Relaxed structures from a DFT study of O on C's site near the interface of SiO2 on the polar faces of 4H-SiC

They can include metastable forms and reference structures, such as a clean host or a free molecule. Learned potentials proposed many of the starting structures, and made any amorphous part.

A periodic cell (C90H8O64Si120), relaxed in HSE06:
282
Lattice="11.0972 0 0 -0.4268 11.089 0 -0.8096 0.6209 25.9901" pbc="T T T"
C 4.099 4.657 0.408
C 1.906 2.4 0.629
Si 0.607 3.743 0.562
C 3.204 7.69 0.578
C 4.937 1.671 0.66
C 9.945 3.071 0.715
Si 2.732 5.897 0.67
C 6.176 6.89 0.703
C 8.286 9.059 0.727
C 10.848 0.156 0.776
C 7.936 1.056 0.787
C 7.025 3.928 0.827
C 9.262 6.061 0.811
C 0.192 8.32 0.834
C 5.308 9.845 0.808
C 2.318 10.597 0.756
C 1.144 5.421 1.028
Si 3.601 2.95 1.2
Si 5.728 5.17 1.293
Si 7.903 7.328 1.336
Si 4.892 8.107 1.331
Si 1.901 8.845 1.333
Si 7.036 10.348 1.307
Si 1.451 0.728 1.37
Si 6.589 2.209 1.395
Si 8.755 4.341 1.41
Si 9.995 9.538 1.394
Si 4.031 11.08 1.368
Si 9.64 1.423 1.496
Si -0.144 6.596 1.48
C 3.599 2.988 3.149
C 5.668 5.158 3.208
C 7.888 7.338 3.233
C 4.849 8.079 3.229
C 1.929 8.798 3.238
C 7.028 10.334 3.218
C 1.47 0.707 3.256
C 9.601 1.432 3.336
C 6.578 2.191 3.273
C 0.62 3.666 3.336
C 8.727 4.388 3.283
C -0.202 6.605 3.346
C 10.004 9.555 3.276
C 4.028 11.079 3.251
O 2.774 5.914 3.556
Si 6.6 8.589 3.847
Si 6.167 0.462 3.881
Si 3.17 1.228 3.858
Si 0.219 1.978 3.912
Si 8.299 2.668 3.907
Si 5.292 3.423 3.863
Si 2.268 4.102 3.882
Si 10.463 4.851 3.909
Si 7.434 5.624 3.866
Si 4.476 6.39 3.931
Si 1.466 7.127 3.947
Si 9.591 7.835 3.914
Si 3.608 9.349 3.884
Si 0.622 10.062 3.884
Si 8.733 10.793 3.909
C 6.589 8.591 5.746
C 6.168 0.445 5.769
C 3.183 1.21 5.765
C 0.196 1.912 5.809
C 8.297 2.66 5.788
C 5.308 3.414 5.762
C 2.355 4.157 5.775
C 10.43 4.888 5.803
C 7.436 5.624 5.759
C 4.463 6.38 5.786
C 1.491 7.11 5.801
C 9.579 7.842 5.794
C 3.609 9.335 5.776
C 0.627 10.057 5.781
C 8.724 10.785 5.789
Si 1.476 0.701 6.412
Si 9.584 1.423 6.398
Si 6.588 2.166 6.39
Si 3.615 2.921 6.415
Si 0.629 3.652 6.384
Si 8.728 4.39 6.39
Si 5.738 5.134 6.394
Si 2.763 5.869 6.428
Si -0.232 6.604 6.403
Si 7.863 7.355 6.379
Si 4.891 8.109 6.404
Si 1.909 8.838 6.42
Si 10.011 9.564 6.411
Si 7.018 10.307 6.405
Si 4.036 11.062 6.403
C 1.483 0.695 8.304
C 9.577 1.415 8.271
C 6.581 2.151 8.273
C 3.616 2.908 8.307
C 0.645 3.652 8.27
C 8.728 4.381 8.268
C 5.729 5.135 8.268
C 2.761 5.868 8.31
C -0.212 6.609 8.272
C 7.861 7.357 8.252
C 4.889 8.094 8.289
C 1.91 8.827 8.301
C 10.015 9.563 8.294
C 7.016 10.304 8.296
C 4.035 11.048 8.299
Si 9.162 6.137 8.842
Si 7.877 0.943 8.928
Si 1.909 2.425 8.938
Si 10.042 3.129 8.862
Si 6.995 3.878 8.855
Si 4.036 4.63 8.94
Si 1.05 5.367 8.929
Si 6.167 6.856 8.908
Si 3.19 7.594 8.938
Si 0.199 8.328 8.919
Si 8.3 9.071 8.914
Si 5.312 9.813 8.938
Si 2.334 10.552 8.933
Si -0.662 11.293 8.92
Si 4.886 1.675 8.957
C 10.055 3.111 10.721
C 6.985 3.865 10.702
C 9.164 6.139 10.687
C 7.881 0.941 10.837
C 1.91 2.429 10.842
C 4.041 4.627 10.84
C 1.054 5.36 10.834
C 6.168 6.849 10.799
C 3.196 7.589 10.837
C 0.197 8.315 10.805
C 8.299 9.064 10.805
C 5.312 9.805 10.838
C 2.331 10.545 10.817
C -0.665 11.294 10.811
C 4.884 1.668 10.881
Si 8.735 4.371 11.105
Si 1.475 0.695 11.421
Si 5.775 5.11 11.403
Si -0.255 6.579 11.408
Si 7.885 7.317 11.399
Si 1.899 8.819 11.431
Si 10.016 9.562 11.406
Si 7.025 10.298 11.45
Si 9.59 1.444 11.468
Si 6.609 2.181 11.465
Si 3.604 2.917 11.513
Si 0.605 3.638 11.47
Si 2.767 5.862 11.466
Si 4.905 8.08 11.478
Si 4.024 11.017 11.493
C 8.743 4.35 12.827
C 1.479 0.69 13.277
C 5.823 5.093 13.28
C -0.281 6.543 13.304
C 7.906 7.281 13.29
C 1.882 8.809 13.302
C 10.02 9.571 13.273
C 7.026 10.29 13.335
C 9.586 1.464 13.445
C 6.625 2.188 13.394
C 0.567 3.637 13.419
C 2.79 5.873 13.367
C 4.925 8.068 13.415
C 4.021 10.992 13.411
C 3.587 2.931 13.47
Si 7.644 5.449 13.802
Si 8.36 2.894 13.887
Si 10.198 4.804 13.855
Si 4.561 6.31 13.931
Si 1.424 7.084 13.902
Si 9.601 7.825 13.85
Si 0.621 10.057 13.892
Si 8.733 10.784 13.943
Si 6.174 0.436 13.967
Si 3.164 1.157 13.976
Si 0.23 1.884 14.007
Si 5.353 3.425 13.97
Si 2.253 4.206 14.04
Si 6.67 8.537 13.968
Si 3.56 9.227 14.041
C 8.725 4.42 15.143
H 1.261 7.154 15.348
O 9.549 7.948 15.479
O 0.671 10.216 15.535
O 6.067 0.419 15.58
O 2.954 1.03 15.606
O 5.515 3.635 15.599
O 4.805 6.17 15.558
O 7.001 8.562 15.596
O 8.739 10.512 15.572
O 0.435 1.661 15.666
O 2.006 4.484 15.653
O 3.331 8.946 15.657
Si 8.496 9 16.134
Si 1.531 0.54 16.233
H 8.708 4.459 16.228
Si 5.194 4.922 16.525
Si 6.242 0.707 17.142
H 10.413 1.743 17.087
Si 2.408 5.137 17.084
O 2.438 6.749 17.079
Si 3.085 8.238 17.109
O 7.466 1.738 17.311
O 3.887 4.586 17.409
O 6.282 5.269 17.66
O 8.762 8.916 17.7
O 4.911 1.404 17.751
O 4.546 8.157 17.78
O 6.104 10.361 17.845
O 1.214 11.466 17.833
O 10.028 1.498 17.937
O 2.097 9.082 18.07
O 1.505 4.57 18.295
Si 8.619 2.105 18.378
O 8.719 3.726 18.502
Si 5.594 9.034 18.623
O 8.954 6.428 18.689
Si 8.4 7.936 18.927
Si 1.481 10.293 18.948
O 6.789 8.031 19.039
Si 4.572 2.181 19.133
O 3.011 2.571 19.214
Si 5.894 5.006 19.252
O 5.5 3.451 19.394
Si 8.71 5.023 19.472
Si 1.905 3.669 19.593
H 4.849 5.897 19.744
O 0.088 9.96 19.686
O 8.186 1.388 19.764
O 4.867 9.537 19.957
O 0.554 2.943 20.103
O 7.242 5.185 20.132
O 2.518 10.637 20.165
O 4.958 1.144 20.3
O 9.068 8.515 20.262
O 9.813 4.787 20.62
Si 4.069 10.735 20.659
O 2.472 4.612 20.811
Si -0.994 9.608 20.834
Si -0.473 3.517 21.225
Si 8.694 1.095 21.264
O 9.246 10.892 21.316
O 9.593 2.38 21.685
O 1.076 6.62 21.759
Si 1.693 5.165 22.125
O -0.248 8.915 22.098
O 7.367 0.891 22.191
O 4.551 10.612 22.2
O 0.481 4.108 22.401
Si 0.204 7.528 22.776
Si 5.643 11.474 23.045
O 10.003 6.657 23.227
O 2.6 5.397 23.449
O 5.211 1.491 23.811
O 8.385 4.423 24.026
O 1.207 7.845 24.033
O 4.296 3.691 24.217
O 9.552 2.023 24.306
O 5.112 6.053 24.257
O 6.756 8.226 24.34
O 3.983 8.268 24.263
O 2.3 10.153 24.263
O 6.19 10.614 24.286
O -0.014 11.411 24.333
O 2.671 1.622 24.371
Si 9.482 5.631 24.367
O 8.752 10.371 24.375
Si 3.777 5.15 24.532
Si 2.465 8.622 24.708
Si 4.141 2.203 24.756
Si 5.348 7.553 24.821
Si 10.026 0.597 24.903
O -0.361 4.769 24.911
Si 7.356 9.679 24.864
Si 1.488 11.384 24.897
Si 8.57 3.119 25.008
O 7.264 2.135 25.383
O 8.735 6.676 25.386
H 1.234 2.818 25.548
H 6.245 4.532 25.723
H -0.659 8.863 25.732
H 4.484 10.471 25.704

A periodic cell (C90H8O64Si120, charge -1, net moment 1 μB), relaxed in HSE06:
282
Lattice="11.0972 0 0 -0.4268 11.089 0 -0.8096 0.6209 25.9901" pbc="T T T"
C 4.106 4.649 0.417
Si 0.618 3.753 0.548
C 1.917 2.406 0.634
C 3.205 7.7 0.581
C 4.944 1.669 0.66
C 9.954 3.074 0.712
Si 2.751 5.902 0.699
C 6.172 6.89 0.711
C 8.29 9.06 0.731
C 10.853 0.158 0.778
C 7.941 1.058 0.793
C 7.038 3.932 0.827
C 9.263 6.062 0.812
C 0.201 8.325 0.843
C 5.318 9.847 0.808
C 2.322 10.602 0.757
C 1.136 5.427 1
Si 3.616 2.954 1.214
Si 5.726 5.161 1.305
Si 7.902 7.326 1.338
Si 4.883 8.113 1.342
Si 1.914 8.851 1.346
Si 7.041 10.35 1.312
Si 1.458 0.734 1.374
Si 6.593 2.215 1.396
Si 8.764 4.343 1.414
Si 10.002 9.538 1.399
Si 4.037 11.077 1.371
Si 9.646 1.428 1.499
Si -0.135 6.592 1.476
C 3.599 2.982 3.16
C 5.681 5.153 3.212
C 7.89 7.338 3.235
C 4.857 8.088 3.234
C 1.924 8.8 3.249
C 7.032 10.334 3.222
C 1.472 0.706 3.259
C 9.605 1.435 3.34
C 6.583 2.19 3.275
C 0.623 3.661 3.343
C 8.734 4.39 3.287
C -0.204 6.608 3.346
C 10.004 9.558 3.28
C 4.029 11.081 3.255
O 2.757 5.904 3.566
Si 6.594 8.583 3.845
Si 6.168 0.461 3.878
Si 3.169 1.234 3.858
Si 0.226 1.98 3.911
Si 8.302 2.67 3.905
Si 5.294 3.424 3.853
Si 2.271 4.1 3.89
Si 10.47 4.853 3.901
Si 7.43 5.624 3.863
Si 4.483 6.39 3.912
Si 9.596 7.834 3.91
Si 3.608 9.347 3.873
Si 0.625 10.056 3.883
Si 8.734 10.794 3.907
Si 1.458 7.13 3.954
C 6.587 8.59 5.749
C 6.167 0.444 5.771
C 3.182 1.206 5.77
C 0.194 1.91 5.814
C 8.297 2.659 5.79
C 5.306 3.411 5.762
C 2.354 4.152 5.786
C 10.43 4.889 5.804
C 7.434 5.622 5.761
C 4.457 6.377 5.782
C 1.486 7.111 5.812
C 9.575 7.841 5.796
C 3.606 9.333 5.776
C 0.625 10.058 5.786
C 8.722 10.784 5.792
Si 1.475 0.7 6.41
Si 9.583 1.422 6.395
Si 6.586 2.167 6.385
Si 3.612 2.919 6.412
Si 0.629 3.65 6.38
Si 8.728 4.39 6.385
Si 5.733 5.135 6.385
Si 2.761 5.868 6.425
Si -0.234 6.605 6.4
Si 7.859 7.353 6.374
Si 4.887 8.103 6.396
Si 1.906 8.837 6.417
Si 10.009 9.563 6.407
Si 7.016 10.305 6.401
Si 4.033 11.058 6.399
C 1.482 0.695 8.309
C 9.575 1.415 8.274
C 6.58 2.15 8.274
C 3.616 2.907 8.312
C 0.642 3.651 8.274
C 8.726 4.38 8.271
C 5.726 5.134 8.268
C 2.759 5.868 8.317
C -0.215 6.608 8.276
C 7.859 7.356 8.255
C 4.886 8.092 8.289
C 1.909 8.828 8.306
C 10.013 9.562 8.296
C 7.014 10.303 8.299
C 4.035 11.047 8.302
Si 9.16 6.136 8.84
Si 7.875 0.942 8.924
Si 1.907 2.425 8.935
Si 10.04 3.129 8.859
Si 6.992 3.878 8.851
Si 4.034 4.629 8.938
Si 1.048 5.366 8.927
Si 6.164 6.855 8.902
Si 3.188 7.593 8.936
Si 0.197 8.327 8.915
Si 8.298 9.07 8.91
Si 5.309 9.811 8.934
Si 2.333 10.552 8.931
Si -0.663 11.293 8.917
Si 4.884 1.674 8.953
C 10.053 3.11 10.723
C 6.983 3.864 10.702
C 9.161 6.138 10.689
C 7.879 0.941 10.838
C 1.909 2.428 10.845
C 4.04 4.626 10.843
C 1.052 5.36 10.837
C 6.165 6.848 10.8
C 3.195 7.588 10.84
C 0.195 8.315 10.806
C 8.297 9.063 10.807
C 5.311 9.804 10.84
C 2.329 10.545 10.82
C -0.667 11.294 10.813
C 4.883 1.667 10.883
Si 8.733 4.37 11.102
Si 1.473 0.695 11.419
Si 5.773 5.109 11.4
Si -0.257 6.578 11.405
Si 7.883 7.317 11.396
Si 1.898 8.819 11.429
Si 10.014 9.561 11.403
Si 7.023 10.297 11.446
Si 9.588 1.443 11.464
Si 6.607 2.18 11.462
Si 3.603 2.916 11.51
Si 0.603 3.637 11.467
Si 2.765 5.862 11.463
Si 4.903 8.079 11.474
Si 4.022 11.016 11.49
C 8.741 4.349 12.827
C 1.477 0.69 13.279
C 5.821 5.093 13.28
C -0.283 6.543 13.305
C 7.903 7.28 13.29
C 1.879 8.809 13.303
C 10.017 9.57 13.274
C 7.024 10.289 13.335
C 9.584 1.464 13.447
C 6.623 2.188 13.395
C 0.564 3.636 13.421
C 2.788 5.872 13.368
C 4.922 8.068 13.416
C 4.019 10.992 13.412
C 3.584 2.931 13.472
Si 7.641 5.448 13.8
Si 9.598 7.824 13.848
Si 8.358 2.893 13.885
Si 10.196 4.804 13.853
Si 4.559 6.309 13.929
Si 1.422 7.083 13.901
Si 0.618 10.056 13.89
Si 8.731 10.784 13.941
Si 6.172 0.435 13.965
Si 3.161 1.157 13.975
Si 0.227 1.883 14.006
Si 5.351 3.425 13.968
Si 2.251 4.205 14.039
Si 6.667 8.536 13.966
Si 3.558 9.227 14.039
C 8.722 4.42 15.143
H 1.258 7.154 15.348
O 9.546 7.946 15.479
O 0.668 10.215 15.536
O 6.065 0.418 15.58
O 2.951 1.028 15.607
O 5.512 3.634 15.599
O 4.803 6.171 15.558
O 6.997 8.561 15.597
O 8.736 10.511 15.572
O 0.432 1.66 15.668
O 2.005 4.483 15.654
O 3.328 8.949 15.657
Si 8.492 8.999 16.131
Si 1.528 0.539 16.232
H 8.705 4.46 16.228
Si 5.192 4.922 16.523
Si 6.238 0.709 17.14
H 10.408 1.741 17.076
Si 2.406 5.137 17.083
O 2.439 6.75 17.079
Si 3.082 8.239 17.108
O 7.462 1.74 17.31
O 3.886 4.587 17.41
O 4.907 1.407 17.747
O 6.28 5.269 17.659
O 8.757 8.915 17.697
O 4.543 8.159 17.779
O 6.099 10.364 17.846
O 1.212 11.464 17.832
O 10.024 1.499 17.928
O 2.094 9.082 18.07
O 1.504 4.574 18.294
Si 8.617 2.104 18.376
O 8.716 3.726 18.498
Si 5.589 9.036 18.624
O 8.948 6.428 18.685
Si 8.395 7.936 18.926
Si 1.477 10.292 18.95
O 6.784 8.032 19.037
Si 4.566 2.182 19.13
O 3.007 2.574 19.208
Si 5.891 5.005 19.251
O 5.496 3.451 19.391
Si 8.708 5.022 19.471
Si 1.902 3.674 19.595
H 4.847 5.898 19.742
O 0.083 9.958 19.683
O 8.187 1.385 19.759
O 4.86 9.539 19.955
O 0.55 2.944 20.095
O 7.239 5.183 20.129
O 2.514 10.637 20.165
O 4.952 1.144 20.294
O 9.063 8.515 20.258
O 9.813 4.785 20.614
Si 4.066 10.737 20.665
O 2.471 4.613 20.81
Si -0.997 9.604 20.836
Si -0.473 3.517 21.224
Si 8.691 1.094 21.264
O 9.243 10.89 21.309
O 9.592 2.378 21.674
O 1.069 6.615 21.758
Si 1.694 5.165 22.133
O -0.253 8.906 22.091
O 7.36 0.893 22.18
O 4.552 10.616 22.2
O 0.485 4.1 22.393
Si 0.203 7.524 22.784
Si 5.643 11.479 23.053
O 9.999 6.652 23.224
O 2.597 5.393 23.452
O 5.211 1.498 23.807
O 8.383 4.416 24.018
O 1.205 7.851 24.025
O 4.289 3.693 24.207
O 9.547 2.016 24.299
O 5.098 6.057 24.261
O 6.749 8.228 24.343
O 3.984 8.28 24.265
O 2.292 10.149 24.256
O 6.199 10.617 24.281
O -0.013 11.413 24.332
O 2.676 1.616 24.366
Si 9.482 5.623 24.37
O 8.754 10.369 24.376
Si 3.768 5.15 24.554
Si 2.462 8.618 24.724
Si 4.14 2.208 24.761
Si 5.339 7.554 24.835
Si 10.029 0.596 24.909
O -0.362 4.744 24.885
Si 7.357 9.677 24.872
Si 1.491 11.381 24.901
Si 8.574 3.118 25.011
O 7.267 2.134 25.385
O 8.727 6.665 25.383
H 1.253 2.818 25.555
H 6.26 4.539 25.723
H -0.644 8.869 25.741
H 4.494 10.473 25.705

A periodic cell (C90H8O64Si120, charge -2), relaxed in HSE06:
282
Lattice="11.0972 0 0 -0.4268 11.089 0 -0.8096 0.6209 25.9901" pbc="T T T"
C 4.109 4.646 0.422
Si 0.625 3.759 0.544
C 1.925 2.41 0.637
C 3.206 7.705 0.583
C 4.949 1.669 0.659
C 9.96 3.077 0.711
Si 2.767 5.907 0.737
C 6.171 6.89 0.718
C 8.294 9.06 0.733
C 10.856 0.16 0.779
C 7.945 1.06 0.796
C 7.046 3.935 0.827
C 9.264 6.064 0.811
C 0.209 8.329 0.849
C 5.325 9.848 0.809
C 2.326 10.606 0.757
C 1.132 5.434 0.976
Si 3.628 2.957 1.224
Si 5.724 5.155 1.316
Si 7.902 7.325 1.341
Si 7.045 10.351 1.317
Si 1.463 0.737 1.377
Si 6.595 2.22 1.398
Si 8.77 4.346 1.417
Si 4.876 8.117 1.353
Si 1.924 8.855 1.356
Si 10.006 9.539 1.404
Si 4.04 11.075 1.373
Si 9.65 1.431 1.502
Si -0.13 6.589 1.474
C 3.6 2.978 3.167
C 5.692 5.15 3.215
C 7.892 7.339 3.235
C 4.863 8.096 3.238
C 7.036 10.333 3.224
C 1.473 0.704 3.262
C 9.608 1.436 3.344
C 6.587 2.188 3.276
C 0.624 3.657 3.342
C 8.739 4.392 3.29
C -0.206 6.611 3.345
C 1.921 8.802 3.258
C 10.004 9.561 3.282
C 4.03 11.083 3.257
O 2.745 5.897 3.57
Si 5.295 3.424 3.846
Si 6.591 8.577 3.846
Si 6.168 0.46 3.877
Si 3.168 1.239 3.859
Si 0.231 1.982 3.91
Si 8.304 2.672 3.904
Si 2.271 4.096 3.897
Si 10.475 4.854 3.893
Si 7.427 5.625 3.862
Si 4.487 6.39 3.897
Si 9.599 7.834 3.907
Si 3.609 9.346 3.866
Si 0.627 10.051 3.885
Si 8.735 10.796 3.906
Si 1.451 7.133 3.961
C 6.164 0.441 5.773
C 3.18 1.201 5.774
C 0.191 1.907 5.817
C 8.295 2.658 5.792
C 5.303 3.408 5.761
C 2.351 4.147 5.793
C 10.429 4.887 5.804
C 7.432 5.62 5.762
C 4.451 6.373 5.777
C 1.48 7.111 5.819
C 9.57 7.839 5.797
C 6.583 8.587 5.751
C 3.602 9.329 5.776
C 0.621 10.058 5.789
C 8.719 10.783 5.794
Si 1.473 0.699 6.41
Si 9.581 1.42 6.393
Si 6.582 2.166 6.382
Si 3.609 2.915 6.411
Si 0.628 3.647 6.377
Si 8.726 4.39 6.382
Si 5.729 5.135 6.38
Si 2.757 5.866 6.421
Si -0.236 6.606 6.399
Si 7.855 7.351 6.373
Si 4.884 8.097 6.39
Si 1.901 8.835 6.415
Si 10.008 9.56 6.405
Si 7.013 10.302 6.398
Si 4.03 11.053 6.396
C 1.481 0.693 8.313
C 9.573 1.415 8.277
C 6.579 2.148 8.275
C 3.616 2.906 8.316
C 0.64 3.65 8.276
C 8.724 4.38 8.274
C 5.724 5.132 8.269
C 2.757 5.867 8.322
C -0.217 6.607 8.279
C 7.858 7.354 8.258
C 4.884 8.091 8.29
C 1.909 8.827 8.309
C 10.011 9.562 8.299
C 7.013 10.302 8.301
C 4.033 11.046 8.304
Si 6.99 3.878 8.847
Si 9.159 6.135 8.839
Si 7.874 0.941 8.922
Si 1.906 2.425 8.932
Si 10.038 3.13 8.858
Si 4.033 4.629 8.936
Si 1.046 5.365 8.925
Si 6.161 6.854 8.898
Si 3.187 7.592 8.935
Si 0.197 8.326 8.911
Si 8.296 9.069 8.908
Si 5.307 9.81 8.931
Si 2.332 10.55 8.93
Si -0.664 11.292 8.915
Si 4.884 1.673 8.951
C 10.052 3.11 10.726
C 6.983 3.864 10.703
C 9.16 6.138 10.691
C 7.879 0.941 10.841
C 1.909 2.428 10.847
C 4.04 4.626 10.845
C 1.051 5.36 10.84
C 6.165 6.848 10.801
C 3.194 7.589 10.843
C 0.195 8.315 10.807
C 8.296 9.064 10.808
C 5.311 9.804 10.842
C 2.328 10.546 10.823
C -0.667 11.293 10.815
C 4.883 1.666 10.885
Si 8.732 4.37 11.101
Si 1.472 0.695 11.418
Si 5.772 5.108 11.398
Si -0.259 6.578 11.403
Si 7.882 7.317 11.393
Si 1.898 8.819 11.427
Si 10.014 9.56 11.401
Si 7.022 10.297 11.444
Si 9.588 1.443 11.461
Si 6.606 2.181 11.46
Si 3.604 2.916 11.507
Si 0.602 3.638 11.465
Si 2.765 5.862 11.46
Si 4.901 8.079 11.472
Si 4.022 11.015 11.488
C 8.739 4.349 12.828
C 1.475 0.689 13.281
C 5.82 5.092 13.282
C -0.285 6.542 13.306
C 7.901 7.28 13.292
C 1.877 8.808 13.305
C 10.015 9.57 13.275
C 7.023 10.288 13.336
C 9.582 1.463 13.449
C 6.622 2.187 13.397
C 0.563 3.636 13.423
C 2.786 5.872 13.37
C 4.92 8.067 13.418
C 4.018 10.991 13.414
C 3.583 2.929 13.474
Si 7.639 5.449 13.8
Si 9.597 7.824 13.845
Si 8.357 2.892 13.885
Si 10.195 4.804 13.851
Si 4.557 6.309 13.927
Si 1.42 7.082 13.899
Si 0.616 10.055 13.889
Si 8.729 10.784 13.939
Si 6.171 0.435 13.962
Si 3.16 1.156 13.974
Si 0.225 1.883 14.005
Si 5.349 3.424 13.965
Si 2.25 4.204 14.037
Si 6.665 8.535 13.964
Si 3.556 9.226 14.035
C 8.721 4.419 15.143
H 1.257 7.153 15.347
O 9.544 7.945 15.479
O 0.666 10.213 15.537
O 6.066 0.415 15.58
O 2.95 1.026 15.608
O 5.508 3.633 15.6
O 4.796 6.171 15.56
O 6.993 8.561 15.598
O 8.734 10.511 15.573
O 0.43 1.659 15.671
O 2.009 4.481 15.656
O 3.326 8.95 15.658
Si 8.49 8.998 16.127
Si 1.526 0.537 16.23
H 8.705 4.459 16.228
Si 5.19 4.922 16.52
Si 6.234 0.71 17.137
H 10.404 1.738 17.07
Si 2.407 5.138 17.082
O 2.436 6.751 17.083
Si 3.08 8.24 17.105
O 7.457 1.74 17.313
O 3.887 4.591 17.415
O 4.902 1.412 17.741
O 6.279 5.27 17.657
O 8.753 8.914 17.695
O 4.541 8.159 17.778
O 1.21 11.462 17.832
O 10.021 1.501 17.924
O 6.091 10.368 17.852
O 2.095 9.081 18.073
O 1.503 4.576 18.293
Si 8.615 2.103 18.377
O 8.711 3.725 18.503
Si 5.584 9.038 18.626
O 8.943 6.428 18.686
Si 8.391 7.937 18.924
O 6.78 8.034 19.037
Si 1.475 10.291 18.951
Si 4.563 2.182 19.126
O 3.005 2.578 19.208
Si 5.889 5.005 19.248
O 5.496 3.449 19.388
Si 8.705 5.022 19.474
Si 1.9 3.679 19.597
H 4.844 5.896 19.739
O 0.08 9.955 19.681
O 8.187 1.381 19.758
O 4.851 9.535 19.956
O 0.546 2.947 20.089
O 7.235 5.184 20.128
O 2.511 10.639 20.166
O 4.951 1.14 20.284
O 9.058 8.518 20.255
O 9.811 4.787 20.614
Si 4.063 10.737 20.669
O 2.469 4.617 20.809
Si -0.998 9.601 20.839
Si -0.473 3.518 21.225
Si 8.689 1.093 21.266
O 9.244 10.891 21.305
O 9.589 2.38 21.668
O 1.063 6.612 21.755
Si 1.695 5.167 22.139
O -0.256 8.9 22.088
O 7.356 0.894 22.174
O 4.553 10.622 22.199
O 0.489 4.096 22.389
Si 0.202 7.519 22.792
Si 5.643 11.484 23.06
O 9.996 6.647 23.222
O 2.596 5.395 23.452
O 5.213 1.509 23.801
O 8.382 4.41 24.012
O 1.205 7.851 24.021
O 4.277 3.695 24.198
O 9.543 2.011 24.295
O 5.089 6.061 24.264
O 6.742 8.232 24.343
O 3.984 8.289 24.266
O 2.284 10.143 24.25
O 6.204 10.62 24.278
O -0.012 11.415 24.33
O 2.681 1.609 24.361
Si 9.482 5.617 24.375
O 8.754 10.368 24.375
Si 3.761 5.152 24.57
Si 2.459 8.614 24.737
Si 4.138 2.213 24.765
Si 5.333 7.556 24.846
Si 10.031 0.595 24.915
O -0.363 4.725 24.869
Si 7.358 9.676 24.879
Si 1.493 11.377 24.905
Si 8.576 3.116 25.015
O 7.269 2.134 25.385
O 8.718 6.656 25.379
H 1.265 2.819 25.56
H 6.27 4.545 25.723
H -0.634 8.874 25.747
H 4.5 10.474 25.706
